Computed values

- Mg2CuInSe4 (space group Cm, monoclinic): HSE06 computed band gap 1.04 eV
- B4N2PAs (space group P3m1, trigonal), +0.75% shear strain between [11-20] and [0001]: HSE03 (remark: doubtful) computed band gap 0.20 eV
- CsRbMg2As2 (space group P4mm): PET-MAD-S 1.6 (machine-learned potential) elastic constant C44 12.55 GPa, Poisson's ratio (Hill average) 0.200, longitudinal speed of sound in a polycrystal 3.404 km/s, transverse speed of sound in a polycrystal 2.085 km/s, elastic Debye temperature 220.8 K
- Ca6SnS8 (space group Fm-3m, cubic): r2SCAN computed smallest direct gap 1.548 eV
- SrCaIr2Si2 (space group P4mm): PBEsol lattice constant a 4.081 Å, lattice constant c 7.550 Å, density 7.504 g/cm³, mean distance to the nearest neighbour 2.642 Å
- ordered Ta0.5Nb0.5SbO5 (space group Amm2, orthorhombic): PBEsol bulk modulus 78 GPa
- CrNi2Ag (space group P4/mmm, tetragonal): r2SCAN (remark: without LO-TO splitting) highest zone-center phonon frequency 304 cm-1
- MgBeGe2P4 (space group I-4, tetragonal), -1% biaxial strain in the (110) plane: HSE06 (remark: without LO-TO splitting) highest zone-center phonon frequency 545 cm-1
- HfW4Se10 (space group P-3m1, trigonal): HSE06 computed band gap 0.00 eV
- Rb3BiF6 (space group R3): HISS computed band gap 6.88 eV
- TaV2N3 (space group P4/mmm), on the lattice of TaNb2N3: PBEsol lowest optical phonon at the zone centre (negative if imaginary) -155.1 cm⁻¹
- InGaAlP3 (space group P3m1, trigonal): r2SCAN lowest optical phonon at the zone centre (negative if imaginary) 59.44 cm⁻¹, mean lattice thermal conductivity at 300 K 37.53 W/(m K), lattice thermal conductivity across the c axis at 300 K 42.81 W/(m K), lattice thermal conductivity along the c axis at 300 K 26.96 W/(m K), mean lattice thermal conductivity at 300 K with a single isotope of each element 38.23 W/(m K)